Simulation summary

compound, case, functional, remark, net s spin on the atom (in its PAW sphere) [electrons], net p spin on the atom (in its PAW sphere) [electrons]
a-InGaZnO4 cooled at a rate of 3 × 10¹² K/s, "O atom (neighbours Ga at 1.80 Å (which has 3 O), Ga at 1.87 Å (4 O), In at 2.37 Å (5 O); 2.24 Å from the defect) at an O vacancy (charge +1; the missing O was bonded to 2 In, 1 Ga and 1 Zn; nearest metals Ga at 1.6 Å, Zn at 2.0 Å, In at 2.1 Å, In at 2.5 Å and Zn at 3.3 Å)", LAK on r2SCAN geometries, a learned potential made the glass; this form is never the stable one in HSE06, 0.005, 0.061